Calculated properties

Task: estimate the HSE06 result for mercury on the hafnium site in monoclinic HfO$_2$ (spin magnetic moments of 1 and 0 μB in charge states -1 and -2, respectively) (remark: such values missed their lab check).
Answer: E$_{rel}$ (q = -1, from the q = -2 geometry) 0.80 eV, electron–phonon coupling strength (Huang–Rhys factor) in charge state -1, from the geometry of charge state -2 24, accepting-mode phonon energy ħΩ for charge state -1, along the -1/-2 configuration coordinate 25 meV, E$_{rel}$ (q = -2, from the q = -1 geometry) 0.97 eV, electron–phonon coupling strength (Huang–Rhys factor) in charge state -2, from the geometry of charge state -1 31 and accepting-mode phonon energy ħΩ for charge state -2, along the -1/-2 configuration coordinate 25 meV

Task: estimate the DD-r²SCAN result for Nb on Si's site in β-Si3N4 (P63/m) (net spin 0 μB at charge +1 and 1 μB at charge 0) (remark: such values missed their lab check).
Answer: E$_{rel}$ (q = +1, from the q = 0 geometry) 0.75 eV, electron–phonon coupling strength (Huang–Rhys factor) in charge state +1, from the geometry of charge state 0 11, accepting-mode phonon energy ħΩ for charge state +1, along the +1/0 configuration coordinate 56 meV, E$_{rel}$ (q = 0, from the q = +1 geometry) 0.75 eV, electron–phonon coupling strength (Huang–Rhys factor) in charge state 0, from the geometry of charge state +1 12 and accepting-mode phonon energy ħΩ for charge state 0, along the +1/0 configuration coordinate 54 meV

Q: What does r2SCAN give for a vacancy on the silicon sublattice complexed with phosphorus on the carbon site in 4H-SiC (C at the h site, Si at the k site, total moment 1 μB for q = -2 and 0 μB for q = -3, metastable geometry for q = -3) (remark: the same atoms are lower as another defect; such values missed their lab check)?
A: The E$_{rel}$ (q = -2, from the q = -3 geometry) is 0.29 eV, the electron–phonon coupling strength (Huang–Rhys factor) in charge state -2, from the geometry of charge state -3 is 5.8, the accepting-mode phonon energy ħΩ for charge state -2, along the -2/-3 configuration coordinate is 39 meV, the E$_{rel}$ (q = -3, from the q = -2 geometry) is 0.31 eV, the electron–phonon coupling strength (Huang–Rhys factor) in charge state -3, from the geometry of charge state -2 is 5.9 and the accepting-mode phonon energy ħΩ for charge state -3, along the -2/-3 configuration coordinate is 43 meV.

Q: What does HISS give for a substitutional manganese impurity in c-Si (spin magnetic moments of 4 and 5 μB in charge states -1 and -2, respectively) (remark: such values missed their lab check)?
A: The E$_{rel}$ (q = -1, from the q = -2 geometry) is 0.11 eV, the electron–phonon coupling strength (Huang–Rhys factor) in charge state -1, from the geometry of charge state -2 is 5.0, the accepting-mode phonon energy ħΩ for charge state -1, along the -1/-2 configuration coordinate is 23 meV, the E$_{rel}$ (q = -2, from the q = -1 geometry) is 0.11 eV, the electron–phonon coupling strength (Huang–Rhys factor) in charge state -2, from the geometry of charge state -1 is 4.8 and the accepting-mode phonon energy ħΩ for charge state -2, along the -1/-2 configuration coordinate is 24 meV.